Computed values

Compound; Symmetry; Method; Calculated band gap [eV]
triclinic SrMg₇Zn₂₄O₃₂; P1; r²SCANh; 2.74
monoclinic AgIn₃₁S₃₂; Cm; DFT-HSE06; 0.79